## GdScP2 (R-3m)
WC results
density of states within about 0.2 eV of the Fermi level: 0.134 states/eV per atom
spin polarisation near the Fermi level: 9.14 %
largest spin moment on one atom: 6.948 μB